| formula | space group | case | method | result |
|---|---|---|---|---|
| B1 BaO | - | point defect Si_O, doped with 3.7% silicon | r2SCAN+D3(BJ)-ATM | total magnetization of the cell 2 μB; maximum local spin moment 1.070 μB |
| tetragonal MoV | P4/nmm | - | PBEsol | atomic volume 14 Å^3/atom |